| Compound | System | Method | Remark | Activation barrier (from the adsorbed state) [eV] | Transition-state energy (relative to the separated reactants) [eV] | Reverse barrier (from the adsorbed products) [eV] | Overall barrier (largest rise from any state to a later one, desorption included) [eV] |
|---|---|---|---|---|---|---|---|
| OH-terminated α-cristobalite SiO2(101), 4.9 single SiOH/nm² | reaction O-MoCl4* + BEt3 → O-MoEtCl3* + BEt2Cl (ligand swap with a co-reactant; following O-H* + MoCl5 → O-MoCl4* + HCl; the grafted Mo is bonded to one O of the surface), 1.63 nm² cell | rev-vdW-DF2//r2SCAN+rVV10 | not checked against measurements | 0.64 | 0.28 | 0.48 | 0.64 |